First-principles data

Formula	System	Method	Remark	Result
gaseous SnH3(OSiMe3)	name: trihydrido(trimethylsiloxo)tin	ωB97M-V//ωB97X-D3(BJ)	not checked against measurements	vertical ionisation energy (VIE) 9.75 eV; adiabatic IP 8.86 eV; adiabatic electron affinity (AEA) 0.14 eV; vertical electron detachment energy of the anion 1.93 eV
gaseous SiH2(py)	name: dihydrido(pyridine)silicon	r2SCAN-D4//ωB97X-D3(BJ)	not checked against measurements	vertical ionisation energy (VIE) 6.87 eV; adiabatic IP 6.31 eV; vertical electron affinity 0.42 eV; adiabatic electron affinity (AEA) 0.81 eV; vertical electron detachment energy of the anion 1.10 eV
gaseous B(CF3)	name: (trifluoromethyl)boron	B2GP-PLYP-D3(BJ)//ωB97X-D3(BJ)	-	vertical ionisation energy (VIE) 10.28 eV; adiabatic IP 10.06 eV
gaseous CoCl2(NH2)	name: amidodichlorocobalt	CCSD(T)//ωB97X-D3(BJ)	not checked against measurements	vertical ionisation energy (VIE) 9.89 eV; adiabatic IP 9.71 eV; vertical electron affinity 3.27 eV; adiabatic electron affinity (AEA) 3.50 eV
gaseous Ir(MeCp)(C2H4)	name: (ethylene)(methylcyclopentadienyl)iridium	B2GP-PLYP-D3(BJ)//ωB97X-D3(BJ)	not checked against measurements	vertical ionisation energy (VIE) 7.04 eV; adiabatic IP 6.72 eV; vertical electron affinity 0.51 eV; adiabatic electron affinity (AEA) 0.77 eV; vertical electron detachment energy of the anion 1.04 eV
gaseous Ga(SMe)3	name: tris(methanethiolato)gallium	ωB97M-V//ωB97X-D3(BJ)	not checked against measurements	vertical ionisation energy (VIE) 8.97 eV; adiabatic IP 8.63 eV; adiabatic electron affinity (AEA) 0.82 eV; vertical electron detachment energy of the anion 2.08 eV
gaseous In(PH3)	name: (phosphine)indium	CCSD(T)//ωB97X-D3(BJ)	not checked against measurements	vertical ionisation energy (VIE) 5.27 eV; adiabatic IP 5.16 eV; vertical electron affinity 0.28 eV; adiabatic electron affinity (AEA) 0.36 eV; vertical electron detachment energy of the anion 0.37 eV
gaseous SnEt3	name: triethyltin	ωB97M-V//ωB97X-D3(BJ)	not checked against measurements	vertical ionisation energy (VIE) 6.97 eV; adiabatic IP 6.11 eV; vertical electron affinity 0.99 eV; adiabatic electron affinity (AEA) 1.61 eV; vertical electron detachment energy of the anion 1.98 eV
gaseous TaEtCl4	name: tetrachloro(ethyl)tantalum	ωB97M-V//ωB97X-D3(BJ)	not checked against measurements	vertical ionisation energy (VIE) 10.31 eV; adiabatic IP 8.72 eV; vertical electron affinity 1.99 eV; adiabatic electron affinity (AEA) 2.28 eV; vertical electron detachment energy of the anion 2.56 eV
gaseous Hf(iPr)(OMe)3	name: isopropyltrimethoxohafnium	r2SCAN-D4//ωB97X-D3(BJ)	not checked against measurements	vertical ionisation energy (VIE) 7.77 eV; adiabatic IP 7.00 eV
gaseous Ru(cod)(CO)	name: carbonyl(1,5-cyclooctadiene)ruthenium	PBE0-D3(BJ)//ωB97X-D3(BJ)	not checked against measurements	vertical ionisation energy (VIE) 6.71 eV; adiabatic IP 6.21 eV; vertical electron affinity 0.56 eV; adiabatic electron affinity (AEA) 0.87 eV; vertical electron detachment energy of the anion 1.21 eV
gaseous Ti(OH)	name: hydroxotitanium	ωB97M-V//ωB97X-D3(BJ)	not checked against measurements; a ground state's spin is unsure	vertical ionisation energy (VIE) 6.43 eV; adiabatic IP 6.35 eV; vertical electron affinity 0.74 eV; adiabatic electron affinity (AEA) 0.80 eV
gaseous HfF2Cl	name: chlorodifluorohafnium	PBE0-D3(BJ)//ωB97X-D3(BJ)	not checked against measurements	vertical ionisation energy (VIE) 8.32 eV; adiabatic IP 7.95 eV; vertical electron affinity 1.17 eV; adiabatic electron affinity (AEA) 1.17 eV; vertical electron detachment energy of the anion 1.29 eV
gaseous SiCl(SH)	name: chloro(sulfanyl)silicon	ωB97M-V//ωB97X-D3(BJ)	not checked against measurements	vertical ionisation energy (VIE) 9.46 eV; adiabatic IP 9.10 eV; vertical electron affinity 0.52 eV; adiabatic electron affinity (AEA) 0.86 eV; vertical electron detachment energy of the anion 1.39 eV
gaseous ZrI4	name: zirconium tetraiodide	B2GP-PLYP-D3(BJ)//ωB97X-D3(BJ)	-	vertical ionisation energy (VIE) 9.31 eV
gaseous Ag(Me-amd)	name: (N,N'-dimethylacetamidinato)silver	r2SCAN-D4//ωB97X-D3(BJ)	not checked against measurements	vertical ionisation energy (VIE) 6.70 eV; adiabatic IP 6.54 eV; vertical electron affinity 0.71 eV; AEA (anion rearranges) 1.09 eV; anion vertical detachment energy (after anion rearrangement) 1.72 eV
gaseous InMe(NiPr2)	name: (diisopropylamido)(methyl)indium	r2SCAN-D4//ωB97X-D3(BJ)	not checked against measurements	vertical ionisation energy (VIE) 6.71 eV; adiabatic IP 5.55 eV; vertical electron affinity 0.89 eV; adiabatic electron affinity (AEA) 1.51 eV; vertical electron detachment energy of the anion 1.72 eV
gaseous Mo(OMe)	name: methoxomolybdenum	r2SCAN-D4//ωB97X-D3(BJ)	not checked against measurements; an electronic state is unsure	vertical ionisation energy (VIE) 7.36 eV
gaseous WO2H	name: hydridodioxotungsten	r2SCAN-D4//ωB97X-D3(BJ)	not checked against measurements	vertical ionisation energy (VIE) 9.54 eV; adiabatic IP 9.02 eV; vertical electron affinity 1.79 eV
gaseous WCl3Br2	name: dibromotrichlorotungsten	ωB97M-V//ωB97X-D3(BJ)	not checked against measurements; far from the other functionals	vertical ionisation energy (VIE) 8.80 eV; adiabatic IP 8.67 eV; vertical electron detachment energy of the anion 3.87 eV
gaseous Ir(PF3)3	name: tris(trifluorophosphine)iridium	r2SCAN-D4//ωB97X-D3(BJ)	not checked against measurements	vertical ionisation energy (VIE) 8.13 eV; adiabatic IP 7.50 eV; vertical electron affinity 2.13 eV; adiabatic electron affinity (AEA) 3.23 eV; vertical electron detachment energy of the anion 4.13 eV
gaseous Ru(OH)4	name: tetrahydroxoruthenium	B2GP-PLYP-D3(BJ)//ωB97X-D3(BJ)	not checked against measurements	vertical ionisation energy (VIE) 8.90 eV; adiabatic IP 8.45 eV; adiabatic electron affinity (AEA) 2.49 eV; vertical electron detachment energy of the anion 3.01 eV
gaseous CHClI	name: chloroiodomethyl radical	PBE0-D3(BJ)//ωB97X-D3(BJ)	not checked against measurements	vertical ionisation energy (VIE) 8.19 eV; vertical electron affinity 0.55 eV; adiabatic electron affinity (AEA) 1.51 eV; vertical electron detachment energy of the anion 2.50 eV
gaseous TaF4Cl	name: chlorotetrafluorotantalum	ωB97M-V//ωB97X-D3(BJ)	not checked against measurements	vertical ionisation energy (VIE) 13.01 eV; adiabatic IP 11.31 eV; vertical electron affinity 0.98 eV; adiabatic electron affinity (AEA) 1.57 eV; vertical electron detachment energy of the anion 2.30 eV
gaseous FeI2(CO)	name: carbonyldiiodoiron	PBE0-D3(BJ)//ωB97X-D3(BJ)	not checked against measurements	vertical ionisation energy (VIE) 8.80 eV; adiabatic IP (cation undergoes rearrangement) 8.82 eV; adiabatic electron affinity (AEA) 2.84 eV
gaseous TiHCl	name: chlorohydridotitanium	ωB97M-V//ωB97X-D3(BJ)	not checked against measurements	vertical ionisation energy (VIE) 8.10 eV; adiabatic IP 7.81 eV
gaseous InCl(OEt)	name: chloro(ethoxo)indium	CCSD(T)//ωB97X-D3(BJ)	not checked against measurements	vertical ionisation energy (VIE) 8.45 eV; vertical electron affinity 2.39 eV; adiabatic electron affinity (AEA) 3.05 eV; vertical electron detachment energy of the anion 3.49 eV
gaseous GeCp(OH)	name: (cyclopentadienyl)(hydroxo)germanium	ωB97M-V//ωB97X-D3(BJ)	not checked against measurements	vertical ionisation energy (VIE) 8.76 eV; adiabatic IP (cation undergoes rearrangement) 8.19 eV; AEA (anion rearranges) 0.27 eV; anion vertical detachment energy (after anion rearrangement) 0.86 eV
gaseous YOCl	name: chlorooxoyttrium	B2GP-PLYP-D3(BJ)//ωB97X-D3(BJ)	not checked against measurements	vertical ionisation energy (VIE) 9.52 eV; adiabatic IP 9.00 eV; vertical electron affinity 1.28 eV; adiabatic electron affinity (AEA) 1.40 eV; vertical electron detachment energy of the anion 1.42 eV
gaseous ZrCl2(NEt2)	name: dichloro(diethylamido)zirconium	PBE0-D3(BJ)//ωB97X-D3(BJ)	not checked against measurements	vertical ionisation energy (VIE) 6.80 eV; adiabatic IP (cation undergoes rearrangement) 6.44 eV; vertical electron affinity 0.57 eV; adiabatic electron affinity (AEA) 0.65 eV; vertical electron detachment energy of the anion 0.72 eV
gaseous PCl2(OEt)	name: dichloro(ethoxy)phosphine	B2GP-PLYP-D3(BJ)//ωB97X-D3(BJ)	not checked against measurements	vertical ionisation energy (VIE) 10.02 eV; adiabatic IP 9.11 eV; adiabatic electron affinity (AEA) 0.84 eV; vertical electron detachment energy of the anion 3.08 eV
gaseous MoFCl3	name: trichlorofluoromolybdenum	ωB97M-V//ωB97X-D3(BJ)	not checked against measurements	vertical ionisation energy (VIE) 9.34 eV; adiabatic IP 9.11 eV; vertical electron affinity 1.90 eV; adiabatic electron affinity (AEA) 2.77 eV; vertical electron detachment energy of the anion 3.71 eV